First-principles data

r2SCAN run on Fe2Sc2Ge2C (C2/m, #12) finished: largest sphere-integrated spin magnetic moment = 2.17 μB
r2SCAN run on Al5Ni6Mn (Cmmm, #65) finished: largest sphere-integrated spin magnetic moment = 3.68 μB